Simulation summary

SnBi2Ag3Se6 (C2/m) was studied in DFT-r2SCAN, where its barycentre of the filled part of the Sn 5s band referenced to the Fermi energy equals -6.39 eV, its tin 5p occupation number per atom equals 1.8, its selenium 4p occupation number per atom equals 4.6 and its barycentre of the filled part of the Se 4p band referenced to the Fermi energy equals -3.13 eV.

Within r2SCAN+rVV10, BaIn3Bi3 (R-3) is found to have a barycentre of the filled part of the Bi 6s band referenced to the Fermi energy of -10.92 eV, a bismuth 6p occupation number per atom of 3.5 and a barycentre of the filled part of the Bi 6p band referenced to the Fermi energy of -2.59 eV.

Y6Ge2As3Te (C2/m) was studied in r2SCAN+rVV10, where its barycentre of the filled part of the As 4s band referenced to the Fermi energy equals -10.39 eV, its arsenic 4p occupation number per atom equals 4.0, its barycentre of the filled part of the As 4p band referenced to the Fermi energy equals -2.30 eV, its tellurium 5s occupation number per atom equals 1.6, its barycentre of the filled part of the Te 5s band referenced to the Fermi energy equals -11.90 eV and its tellurium 5p occupation number per atom equals 4.5.

Within r2SCAN+rVV10, AuLa4AsTe2 (P2/m) is found to have a barycentre of the filled part of the Te 5p band referenced to the Fermi energy of -3.53 eV.

Within DFT-r2SCAN, Y6C2AsS3 (C2/m) is found to have a barycentre of the filled part of the As 4p band referenced to the Fermi energy of -2.96 eV, a sulfur 3p occupation number per atom of 4.7 and a barycentre of the filled part of the S 3p band referenced to the Fermi energy of -4.63 eV.

U2PdRbS4 (Cmcm) was studied in DFT-r2SCAN, where its barycentre of the filled part of the U 5f band referenced to the Fermi energy equals -0.78 eV, its sulfur 3p occupation number per atom equals 4.5 and its barycentre of the filled part of the S 3p band referenced to the Fermi energy equals -4.01 eV.

In3SbTe2 (P-3m1) was studied in r2SCAN+rVV10, where its barycentre of the filled part of the Sb 5p band referenced to the Fermi energy equals -2.79 eV, its tellurium 5s occupation number per atom equals 1.7, its barycentre of the filled part of the Te 5s band referenced to the Fermi energy equals -11.57 eV, its tellurium 5p occupation number per atom equals 4.2 and its barycentre of the filled part of the Te 5p band referenced to the Fermi energy equals -3.21 eV.

Fe2Tb2Si2C (C2/m) was studied in DFT-r2SCAN, where its barycentre of the filled part of the C 2p band referenced to the Fermi energy equals -3.72 eV.

Within DFT-r2SCAN, Sn2AsP (R-3m) is found to have a barycentre of the filled part of the As 4p band referenced to the Fermi energy of -3.28 eV, a phosphorus 3p occupation number per atom of 3.7 and a barycentre of the filled part of the P 3p band referenced to the Fermi energy of -3.54 eV.

Bi3InPd (C2/m) was studied in r2SCAN+rVV10, where its barycentre of the filled part of the Bi 6s band referenced to the Fermi energy equals -10.86 eV, its bismuth 6p occupation number per atom equals 3.0 and its barycentre of the filled part of the Bi 6p band referenced to the Fermi energy equals -3.00 eV.

SnGaSc4C2 (P-6m2) was studied in DFT-r2SCAN, where its barycentre of the filled part of the Sn 5s band referenced to the Fermi energy equals -7.03 eV, its tin 5p occupation number per atom equals 2.9, its carbon 2p occupation number per atom equals 3.5 and its barycentre of the filled part of the C 2p band referenced to the Fermi energy equals -1.98 eV.

Sn5PdAs4 (I4/mmm) was studied in DFT-r2SCAN, where its barycentre of the filled part of the As 4s band referenced to the Fermi energy equals -10.77 eV, its arsenic 4p occupation number per atom equals 3.6 and its barycentre of the filled part of the As 4p band referenced to the Fermi energy equals -3.23 eV.

La5GeBi4 (I4/m) was studied in r2SCAN+rVV10, where its barycentre of the filled part of the Ge 4p band referenced to the Fermi energy equals -0.68 eV, its bismuth 6s occupation number per atom equals 1.6, its barycentre of the filled part of the Bi 6s band referenced to the Fermi energy equals -9.93 eV, its bismuth 6p occupation number per atom equals 3.7 and its barycentre of the filled part of the Bi 6p band referenced to the Fermi energy equals -1.42 eV.

Am2BaS4 (Pnma) was studied in r2SCAN+rVV10, where its barycentre of the filled part of the S 3p band referenced to the Fermi energy equals -2.59 eV.

LaSr2BaSe4 (P2/m) was studied in r2SCAN+rVV10, where its barycentre of the filled part of the Se 4p band referenced to the Fermi energy equals -3.97 eV.

Within DFT-r2SCAN, SnTi4Se8 (R-3m) is found to have a barycentre of the filled part of the Se 4p band referenced to the Fermi energy of -3.46 eV.

Within r2SCAN+rVV10, VNp3K4Te8 (R-3m) is found to have a barycentre of the filled part of the V 3d band referenced to the Fermi energy of -0.64 eV, a tellurium 5s occupation number per atom of 1.7, a barycentre of the filled part of the Te 5s band referenced to the Fermi energy of -10.48 eV, a tellurium 5p occupation number per atom of 4.7 and a barycentre of the filled part of the Te 5p band referenced to the Fermi energy of -2.11 eV.

Within DFT-r2SCAN, AuLaAs2 (P4/nmm) is found to have a barycentre of the filled part of the As 4s band referenced to the Fermi energy of -10.54 eV, an arsenic 4p occupation number per atom of 3.6 and a barycentre of the filled part of the As 4p band referenced to the Fermi energy of -2.59 eV.

Within r2SCAN+rVV10, HgAg2GeTe2Se2 (Fmm2) is found to have a barycentre of the filled part of the Se 4p band referenced to the Fermi energy of -3.25 eV.

Within r2SCAN+rVV10, HfTaTe4 (P2/m) is found to have a barycentre of the filled part of the Te 5p band referenced to the Fermi energy of -3.16 eV.

Within DFT-r2SCAN, Np2RhKS4 (Cmcm) is found to have a barycentre of the filled part of the Np 5f band referenced to the Fermi energy of -0.94 eV, a sulfur 3p occupation number per atom of 4.5 and a barycentre of the filled part of the S 3p band referenced to the Fermi energy of -3.87 eV.

Within r2SCAN+rVV10, La4SbSeS2 (P2/m) is found to have a barycentre of the filled part of the Sb 5p band referenced to the Fermi energy of -2.38 eV, a selenium 4p occupation number per atom of 4.5, a barycentre of the filled part of the Se 4p band referenced to the Fermi energy of -4.10 eV, a sulfur 3p occupation number per atom of 4.5 and a barycentre of the filled part of the S 3p band referenced to the Fermi energy of -4.64 eV.

Within r2SCAN+rVV10, Bi2SnIn6 (Amm2) is found to have a barycentre of the filled part of the Sn 5p band referenced to the Fermi energy of -3.20 eV, a bismuth 6s occupation number per atom of 1.7, a barycentre of the filled part of the Bi 6s band referenced to the Fermi energy of -10.77 eV, a bismuth 6p occupation number per atom of 3.1 and a barycentre of the filled part of the Bi 6p band referenced to the Fermi energy of -2.90 eV.

Within DFT-r2SCAN, 312 MAX phase SnTi3C2 is found to have a barycentre of the filled part of the C 2p band referenced to the Fermi energy of -3.57 eV.

SnAg2SbS4 (Pmn21) was studied in r2SCAN+rVV10, where its barycentre of the filled part of the Sb 5s band referenced to the Fermi energy equals -9.01 eV, its antimony 5p occupation number per atom equals 2.4, its sulfur 3p occupation number per atom equals 4.7 and its barycentre of the filled part of the S 3p band referenced to the Fermi energy equals -3.48 eV.

AgLuKTe3 (P21/m) was studied in r2SCAN+rVV10, where its barycentre of the filled part of the Lu 4f band referenced to the Fermi energy equals -4.53 eV, its tellurium 5s occupation number per atom equals 1.8, its barycentre of the filled part of the Te 5s band referenced to the Fermi energy equals -10.36 eV, its tellurium 5p occupation number per atom equals 4.6 and its barycentre of the filled part of the Te 5p band referenced to the Fermi energy equals -1.71 eV.

InNbTe2 (P-6m2) was studied in r2SCAN+rVV10, where its barycentre of the filled part of the Te 5s band referenced to the Fermi energy equals -11.38 eV, its tellurium 5p occupation number per atom equals 4.1 and its barycentre of the filled part of the Te 5p band referenced to the Fermi energy equals -3.05 eV.

Sn4HgSe8 (R-3m) was studied in r2SCAN+rVV10, where its barycentre of the filled part of the Se 4p band referenced to the Fermi energy equals -3.24 eV.

Within DFT-r2SCAN, thorium diarsenide (Pnma) is found to have a barycentre of the filled part of the As 4p band referenced to the Fermi energy of -2.67 eV.

Ni2EuP2 (I4/mmm) was studied in DFT-r2SCAN, where its barycentre of the filled part of the P 3p band referenced to the Fermi energy equals -4.70 eV.

Y4SiPTe2 (P2/m) was studied in r2SCAN+rVV10, where its barycentre of the filled part of the Te 5s band referenced to the Fermi energy equals -12.23 eV, its tellurium 5p occupation number per atom equals 4.6 and its barycentre of the filled part of the Te 5p band referenced to the Fermi energy equals -3.86 eV.

Within r2SCAN+rVV10, BiLa6Se3S2 (C2/m) is found to have a barycentre of the filled part of the Bi 6p band referenced to the Fermi energy of -2.38 eV, a selenium 4p occupation number per atom of 4.5, a barycentre of the filled part of the Se 4p band referenced to the Fermi energy of -4.35 eV, a sulfur 3p occupation number per atom of 4.5 and a barycentre of the filled part of the S 3p band referenced to the Fermi energy of -4.67 eV.